Calculated properties

reaction Si3H8* → SiH3SiH2SiH2* + H* on Ni-terminated δ-Ni2Si(100) (axes b < a < c) precovered with 2.9 CH2CHCH2 per nm², periodic surface cell of 1.05 square nanometres
functional: rev-vdW-DF2
remark: this method missed its lab check on clean surfaces' barriers; the layer rearranges into a higher form than its reference, and a lower one may exist
transition-state energy referenced to the vapor-phase reactant: -1.78 eV
ΔE_TS relative to the clean surface (gas-phase reference for both): 1.69 eV

the reaction Ir(hfac)(CO)2* → Ir(hfac)(CO)* + CO* on Ir(211) precovered with 4.4 Al per nm², 1.82 nm² cell, hfac: hexafluoroacetylacetonate
functional: rev-vdW-DF2
remark: this method missed its lab check on clean surfaces' barriers
transition-state energy referenced to the vapor-phase reactant: -5.18 eV

reaction Ni(tmeda)Cl2* → Ni(tmeda)Cl* + Cl* on Ni/Si-terminated NiSi(111) precovered with 3.9 I per nm², 1.54 nm² cell, tmeda: tetramethylethylenediamine
functional: r2SCAN+rVV10//rev-vdW-DF2
remark: the same calculation in rev-vdW-DF2 missed its lab check on clean surfaces' barriers; any barrier to entering the layer is left out; may be bound too weakly, as this method favours another spin
transition-state energy referenced to the vapor-phase reactant: -1.09 eV

Al(C2H5)3* → Al(C2H5)2* + C2H5* on the Al/Co-terminated CoAl(110) surface with 14.3 preadsorbed Al atoms/nm², periodic surface cell of 0.91 square nanometres
functional: rev-vdW-DF2
remark: this method missed its lab check on clean surfaces' barriers; the saddle has no imaginary mode on a rigid slab
transition-state energy referenced to the vapor-phase reactant: -1.65 eV

reaction Rh(CH2CHCHCH2)(Cp)* → Rh(CH2CHCHCH)(Cp)* + H* on Rh(111) precovered with 7.6 CO per nm², periodic surface cell of 1.57 square nanometres
functional: rev-vdW-DF2
remark: this method missed its lab check on clean surfaces' barriers; only an estimate, as no saddle converged
transition-state energy referenced to the vapor-phase reactant: -1.54 eV

cleavage reaction Si2H6(a) → 2 SiH3(a) on the (CH3)3CN-covered Mo(110) facet (1.7 (CH3)3CN per square nanometre), periodic surface cell of 1.75 square nanometres
functional: RPBE//rev-vdW-DF2
remark: the path may rise further; only an estimate, as no saddle converged; further bonds break past the saddle
transition-state energy referenced to the vapor-phase reactant: 1.26 eV

splitting of surface-bound Si3H8 into adsorbed SiH3SiH2SiH2 and one hydrogen adatom on the silicon-terminated (111) face of NiSi2 precovered with 15.6 nickel atoms per square nanometer, periodic surface cell of 1.15 square nanometres
functional: optB88-vdW//rev-vdW-DF2
remark: the same calculation in rev-vdW-DF2 missed its lab check on clean surfaces' barriers
transition-state energy referenced to the vapor-phase reactant: -2.61 eV

the reaction AlH3(N(CH3)3)* → AlH2(N(CH3)3)* + H* on Al-terminated Al3Ta(110) precovered with 7.2 Cl per nm², 1.4 nm² cell
functional: RPBE//rev-vdW-DF2
remark: the layer has a lower arrangement that the search missed; the surface itself rearranges; may include a further rebuilding of the surface
transition-state energy referenced to the vapor-phase reactant: 0.04 eV

the reaction SiCl2I2* → SiClI2* + Cl* on Sc/Si-terminated ScSi(010) (axes c < a < b)
functional: rev-vdW-DF2
remark: this method missed its lab check; a lower path, on which other bonds change too, may exist; it probably has a faster way to split; only an estimate, as no saddle converged; a reactant or product has no intact minimum
transition-state energy referenced to the vapor-phase reactant: -0.71 eV

reaction ScCp2Cl* → ScCp2* + Cl* on Al/Sc-terminated Al3Sc(111) precovered with 10.3 Sc per nm², periodic surface cell of 2.03 square nanometres
functional: RPBE//rev-vdW-DF2
remark: the program warned about an electronic state
transition-state energy referenced to the vapor-phase reactant: -1.19 eV

splitting of surface-bound SiH2I2 into adsorbed SiHI2 and one hydrogen adatom on the silicon-terminated (110) face of Mo3Si precovered with 8.9 chlorine atoms per square nanometer, periodic surface cell of 1.35 square nanometres
functional: rev-vdW-DF2
remark: this method missed its lab check on clean surfaces' barriers; the barrier may be too high, as the path starts above the reactants' lowest state; the surface itself rearranges; the layer rearranges into a higher form than its reference, and a lower one may exist
transition-state energy referenced to the vapor-phase reactant: 2.06 eV

reaction Al(hfac)Cl2* → Al(hfac)Cl* + Cl* on Al/Cu-terminated θ-CuAl2(101), hfac: hexafluoroacetylacetonate
functional: r2SCAN+rVV10//rev-vdW-DF2
remark: the same calculation in rev-vdW-DF2 missed its lab check; an earlier saddle may be higher
transition-state energy referenced to the vapor-phase reactant: -1.63 eV